Calculated properties

crystal & system & method & remark & relative energy ΔE at path coordinate s = 0.35 Å [meV per 5-atom cell] & relative energy ΔE at path coordinate s = 0.69 Å [meV per 5-atom cell] & relative energy ΔE at path coordinate s = 1.05 Å [meV per 5-atom cell] & relative energy ΔE at path coordinate s = 1.4 Å [meV per 5-atom cell] & relative energy ΔE at path coordinate s = 1.75 Å [meV per 5-atom cell] & relative energy ΔE at path coordinate s = 2.12 Å [meV per 5-atom cell] \\
\hline
Al2SSe2 monolayer, α-In2Se3 structure, sulfur-aluminum-selenium-aluminum-selenium from the bottom & reaction coordinate s = path length over all atoms, coherent switching at fixed lattice starting with the fourfold metal below and sixfold above, polar form: fourfold metal below & r2SCAN+rVV10 & not checked against measurements & 12.4 & 41.4 & 75.4 & 101.9 & 113.1 & 113.8 \\